Simulation summary

Calculations on the (100) facet of CrRh in Cmmm, No. 65 (5.7 Å film) with r2SCAN+rVV10 yield a surface formation energy of 3.23 J/m2.
Calculations on Mn at the Cu position (MnCu) (site 1 of 2) in famatinite Cu₃SbS₄ (1 in 12) with HSE06 yield a net spin magnetisation per cell of 4.36 μ_B and a largest local magnetic moment (spin contribution) of 4.386 μ_B.
Calculations on La₃Al₃Ga₂SnO₁₄ in P321, No. 150 with PBEsol yield an electron band mass of 0.46 m₀.
Calculations on the (10-10) facet of PdNiCu₂ in R-3m, No. 166 (5.2 Å film) with HSE06 yield a magnetic moment per atom of 0.24 μ_B/atom.
Calculations on MnFe₄PtNi₂ in Cm, No. 8 with PBEsol yield a N(E) within ~0.2 eV of EF of 0.996 states/eV per atom, an electron spin polarization in an energy window around EF of -43.25 %, a G_Hill of 58.19 GPa, a VRH Young's modulus of 157.9 GPa, a largest local magnetic moment (spin contribution) of 3.065 μ_B and a Poisson's ratio from the Hill-averaged bulk and shear moduli of 0.357.
Calculations on LaNiBi in F-43m with r2SCAN yield an a-axis length of 6.705 Å.
Calculations on Cd4SSe3 in Amm2 with r2SCAN yield an atomic volume of 28.0 Å³ per atom.
With PET-MAD-S 1.6 (machine-learned potential), we obtain for BaBF5 in Pmn21 a G_Hill of 21.99 GPa, a VRH Young's modulus of 57.35 GPa, a Poisson's ratio from the Hill-averaged bulk and shear moduli of 0.304, a longitudinal sound velocity vl (polycrystalline) of 4.282 km s⁻¹, a transverse wave speed cT in a polycrystalline solid of 2.273 km s⁻¹ and a Debye temperature ΘD from the average sound velocity of 317.2 K.
Calculations on the (10-11) facet of La₂Y₃ in R-3m, No. 166 (9.3 Å film) with r2SCAN yield a surface formation energy of 1.03 J/m2.
Calculations on Zr₂HfTaC₂N₂ in C2/m, No. 12 with PBEsol yield an atomic volume of 11.7 Å³ per atom.
Calculations on SmAsTe in Pnma, No. 62 with PBEsol yield a ΔEf of -1.11 eV/atom.
Calculations on S at the B position (SB) in HfB₂ in P-3m1, No. 164 (1 in 36) with r2SCAN yield a substitution energy of 5.25 eV.
With WC, we obtain for CdHgSiSe4 in I-4 an atomic volume of 24.8 Å³ per atom.
Calculations on the (001) facet of CuZrF₆ in C2/m, No. 12 (8.3 Å film) with HSE06 (remark: doubtful) yield a CBM depth below vacuum of 5.84 eV.
Calculations on a two-dimensional crystal of Hf₂SnS₆ with HSE06 yield a VBM depth below vacuum of 7.31 eV.
With HSEsol, we obtain for the (110) surface of Ba2Sr6Ca in C2/m (10.8 Å film) (remark: doubtful: it includes the strain energy of another functional's geometry) a surface formation energy of 0.41 J/m2.
Calculations on Ga at the Co position (GaCo) (site 2 of 2) in Co₃Ni in I4/mmm, No. 139 (1 in 24) with PBEsol yield a substitution energy of -0.67 eV.
Calculations on the (001) facet of KHfO₃ in C2/c, No. 15 (8.3 Å film) with HSE06 yield a VBM depth below vacuum of 6.40 eV.
With HSE06, we obtain for Ag₄CuAuN₂Te₈ in P-4, No. 81 (remark: doubtful: the cell and its end members may not have kept one structure) a mixing energy relative to Ag₂CuNTe₄ and Ag₂AuNTe₄ in the P-421m structure of 1.541 meV per atom.
With r2SCAN, we obtain for the (010) facet of La₂AlSi in P2₁/m, No. 11 (12.2 Å film) a N(E) within ~0.2 eV of EF of 0.607 states/eV per atom.
Calculations on Ti4P3 in I-43d with BLYP yield a N(E) within ~0.4 eV of EF of 0.738 states/eV per atom.
Calculations on the (100) surface of Rh2CoSn in I4/mmm (8.0 Å film) with WC yield a magnetic moment per atom of 0.57 μ_B/atom.
With PBEsol, we obtain for the (101) facet of SrCo₂Sb₂ in I4/mmm, No. 139 (12.0 Å film) a work function Φ of 4.42 eV.
With PET-OMAD-S (machine-learned potential), we obtain for Pd₈InGa₂ in Immm, No. 71 a bulk modulus of 159 GPa.